compound; symmetry; theory; abs. cross section per particle volume (small sphere in water, 400–700 nm) [μm²/μm³]; abs. cross section per particle volume (small sphere in water, 700–1350 nm) [μm²/μm³]
Mg1 Sn1 Zr2; P4/mmm, No. 123; r2SCAN meta-GGA; 16; 7.9
SrMg2IrGa; P4/mmm; r2SCAN meta-GGA; 12; 6.2
Ir1 Zn16 Zr2; R3m, No. 160; r2SCAN meta-GGA; 12; 5.1
Al12 Ca2 Pd7; P-6, No. 174; r2SCAN meta-GGA; 18; 4.6
Au1 Hf2 In1; P4/mmm, No. 123; r2SCAN meta-GGA; 18; 5.6
MgHfIrPt; I-4m2; r2SCAN meta-GGA; 20; 2.9
Ca1 Cu2 Ga1; P6_3/mmc, No. 194; r2SCAN meta-GGA; 38; 3.0
Mg2 Rh3 Sn2; R-3m, No. 166; r2SCAN meta-GGA; 24; 6.0